Calculated properties

Ge(100)-(2×1), with one H on each dimer atom, etch step (*Ge)2Ge(OH)2 + H2O(g) + NH3(g) → (*Ge)Ge(OH)3 + *GeH + NH3(g) (H2O breaking the Ge-Ge back bond, with NH3 as the proton's relay; once the site has reacted with 1 H2O), 1.28 nm² cell
functional: rev-vdW-DF2//r²SCAN+rVV10
remark: not checked against measurements
E(slab with both reactants co-adsorbed) − E(slab) − ΣE(isolated molecules): -0.98 eV
energy of reaction for infinitely separated reactants and products: 0.35 eV
ΔE_rxn from isolated reactants to adsorbed products (before desorption): -0.16 eV
energy required to desorb the volatile reaction product: 0.51 eV